First-principles data

crystal; symmetry; case; theory; remark; result
orthorhombic AlLi₅O₄(0 1 0) surface; Pmmn; 6.4-Å-thick slab; DFT (r2SCAN); -; computed minimum vertical band gap 3.608 eV
LaH3; Fm-3m; (110) surface, 5.9 Å film; PET-OMAD-S (machine-learned potential); -; E_surf 0.03 J/m²
tetragonal GaAlAg₂Te₄; I4̄; neutral Ag vacancy (site 2 of 2), 32-atom simulation cell, with respect to the elemental phases; DFT (r2SCAN); -; E_f 0.84 eV
rhombohedral CoMnS₂(112̄0) surface; R3̄m; 5.3-Å-thick slab; DFT (PBE); -; net magnetization 1.19 μB per atom
rhombohedral Ta₄HfC₅; R3̄m; -; DFT (r2SCAN); -; average DOS within approximately ±0.4 eV of the Fermi level 0.272 states/eV per atom
fluorite-type CoSi₂(1 1 0) surface; -; 9.5-Å-thick slab; DFT (PBE); -; average DOS within approximately ±0.2 eV of the Fermi level 0.557 states/eV per atom
CaSi2; -; (11-20) film, about 12 Å thick; DFT (PBEsol); -; "unit cell dimension a 4.833 Å; unit cell dimension b 6.702 Å; average nearest-neighbor distance ⟨d_NN⟩ 2.603 Å; thickness d from the bottommost to the topmost atom 10.13 Å"
In2GaAl2Sb5; R3m; (11-20) surface, 6.8 Å film; DFT (PBE); -; "average nearest-neighbor distance ⟨d_NN⟩ 2.742 Å; film thickness (nucleus to nucleus) 5.309 Å; minimum nearest-neighbour distance 2.670 Å"
monoclinic Ge₂SeTe(0 1 0) surface; Cm; 8.1-Å-thick slab; hybrid DFT (HSE06); -; electron affinity 3.95 eV
RuO2; P42/mnm; (001) surface, 6.2 Å film; CHGNet 0.3.0 (machine-learned potential); -; E_surf 1.12 J/m²
rhombohedral AlYN₂(112̄0) surface; R3̄m; 6.4-Å-thick slab; DFT (PBEsol); -; computed minimum vertical band gap 1.348 eV
1T-TiSe₂; -; two-dimensional (2D) nanosheet, 1 ML; r2SCAN+D3(BJ); doubtful; work function φ 5.40 eV